Compound & Symmetry & System & Functional & Result & experiment \\
\hline
Mn$_6$RhAl & Amm2 & - & DFT (r2SCAN) & shear modulus 49 GPa; Young's modulus 128 GPa & - \\
Be$_2$AlCN & P3m1 & - & DFT (r2SCAN) & shear modulus 126 GPa; Young's modulus 317 GPa & - \\
Cd2Ti4N3 & R-3m & - & DFT (r2SCAN) & shear modulus 101 GPa; Young's modulus 251 GPa & - \\
Mo$_5$Mn$_6$Si$_8$ & Pnma & - & DFT (r2SCAN) & shear modulus 112 GPa; Young's modulus 276 GPa & - \\
CrTi$_3$N$_4$ & Pm$\bar{3}$m & - & DFT (r2SCAN) & shear modulus 195 GPa; Young's modulus 477 GPa & - \\
AlVO4-type aluminium orthophosphate & - & - & DFT (r2SCAN) & shear modulus 83 GPa; Young's modulus 210 GPa & AlPO4 (berlinite, P3121): shear modulus 33 GPa (298 K, isotropic average, constant electric field) \\
V2MoO8 & Pmn21 & no spin & r²SCAN+rVV10 & shear modulus 45.1 GPa; Young's modulus 116 GPa & - \\
Ta$_2$Mn$_3$Fe & Cmcm & - & DFT (r2SCAN) & shear modulus 117 GPa; Young's modulus 287 GPa & - \\
NiRuTaTe$_2$ & Pnma & - & r²SCAN+rVV10 & shear modulus 29 GPa; Young's modulus 74 GPa & - \\
Ba$_2$Sb$_2$Te$_5$ & P2$_1$/c & - & DFT (r2SCAN) & shear modulus 12 GPa; Young's modulus 29 GPa & - \\
tantalum monoarsenide & P6$_3$/mmc & - & DFT (r2SCAN) & shear modulus 111 GPa; Young's modulus 276 GPa & - \\
YAl$_2$O$_3$N & Cmcm & - & DFT (r2SCAN) & shear modulus 144 GPa; Young's modulus 357 GPa & - \\
ZnMo2O6 & P1 & - & DFT (r2SCAN) & shear modulus 56 GPa; Young's modulus 145 GPa & - \\
NaFeGa$_4$O$_8$ & Pm & - & r²SCAN+U & shear modulus 76 GPa; Young's modulus 199 GPa & - \\
ordered LiGa$_{0.75}$Al$_{0.25}$Ge & P$\bar{4}$m2 & - & DFT (PBEsol) & shear modulus 47.9 GPa; Young's modulus 112 GPa & - \\
Ag$_4$TeO$_5$ & P$\bar{1}$ & - & DFT (r2SCAN) & shear modulus 15 GPa; Young's modulus 41 GPa & - \\
yttrium dititanate & P2$_1$ & - & DFT (r2SCAN) & shear modulus 85 GPa; Young's modulus 218 GPa & - \\
silver orthovanadate & R3c & - & DFT (r2SCAN) & shear modulus 10 GPa; Young's modulus 29 GPa & - \\
Cu$_4$PtO$_5$ & P4$_2$/m & - & r²SCAN+U+rVV10 & shear modulus 36 GPa & - \\
Cr$_2$Ru$_2$O$_{11}$ & P$\bar{1}$ & - & r²SCAN+U+rVV10 & shear modulus 29 GPa; Young's modulus 69 GPa & - \\
MnNiAs & P4/nmm & - & DFT (r2SCAN) & shear modulus 42 GPa; Young's modulus 112 GPa & - \\
LaFeZn$_2$Ga$_4$ & P$\bar{4}$m2 & - & DFT (PBEsol) & shear modulus 39 GPa; Young's modulus 102 GPa & - \\
LiY$_2$O$_3$ & Cmmm & - & DFT (r2SCAN) & shear modulus 85 GPa; Young's modulus 215 GPa & - \\
MnP-type palladium monosilicide & - & - & DFT (r2SCAN) & shear modulus 67 GPa; Young's modulus 176 GPa & - \\